First-principles data

1. cubic GaAs (F-43m, no. 216), 30° partial dislocation of Shockley type, Burgers vector 1/6⟨112⟩, line along ⟨110⟩, glide plane (111), core structure: glide set, with its core atoms paired along the line, dipole array with cores 19 Å apart: DFT (r2SCAN) (remark: not checked against measurements) shortest Ga-As bond length at the Ga core 2.41 Å, length of the most extended gallium–arsenic bond at the gallium core 2.56 Å, d(Ga-Ga) at the Ga core 2.48 Å